## NEt3 adsorbed on Si(100)-(2×1), with one Cl on each dimer atom, coverage 0.85 per nm², intact
ωB97M-V//r²SCAN+rVV10 results
remark: not checked against measurements
ΔE_ads (negative means binding): -0.47 eV

## imidazole adsorbed on dried amorphous SiO2, with strained, exposed Si and 1.4 free OH per nm², coverage 0.69 per nm², intact
r²SCAN+rVV10 results
remark: this method missed its lab check; one small patch, and a learned potential made the glass; the surface is metastable, as it has a lower form
ΔE_ads (negative means binding): -1.96 eV

## HfCl4 adsorbed on bare amorphous HfO2, coverage 0.84 per nm², intact
HSE06-D3//r²SCAN+rVV10 results
remark: not checked against measurements; partly dissociated, with a bond stretched by over 18%; one small patch, and a learned potential made the glass; at best metastable, as a reacted form is lower in r2SCAN+rVV10
ΔE_ads (negative means binding): -3.98 eV

## SiMe2(OMe)2 adsorbed on hydroxylated α-Al2O3(0001), with 15.3 bridging OH per nm², coverage 0.73 per nm², intact
HSE06-D3//r²SCAN+rVV10 results
remark: not checked against measurements
ΔE_ads (negative means binding): -0.88 eV

## ZnEt2 adsorbed on bare Si0.5Ge0.5(100), with buckled dimers (p(2×2)), coverage 0.82 per nm², intact
r²SCAN+rVV10 results
remark: this method missed its lab check; one random arrangement of the alloy; at best metastable, as a reacted form is lower in r2SCAN+rVV10
ΔE_ads (negative means binding): -0.83 eV

## HCl on Ru(0001) precovered with 0.25 ML O in hcp sites, (2×2) cell, coverage 0.99 per nm², intact
r²SCAN+rVV10 results
remark: not checked against measurements; at best metastable, as a reacted form is lower in r2SCAN+rVV10
ΔE_ads (negative means binding): -0.74 eV

## NH2 adsorbed on GaN(0001), with OH on three in four of the top Ga atoms and H2O on the rest, coverage 0.95 per nm², intact
rev-vdW-DF2//r²SCAN+rVV10 results
remark: not checked against measurements; the slab has an unscreened polarization field; the surface is metastable, as it has a lower form
ΔE_ads (negative means binding): -0.38 eV

## HCl adsorbed on β-Si3N4(0001) with 6.0 F and 6.0 NH per nm², coverage 0.67 per nm², intact
RPA+rSE@PBEsol//r²SCAN+rVV10 results
remark: not checked against measurements
ΔE_ads (negative means binding): -0.24 eV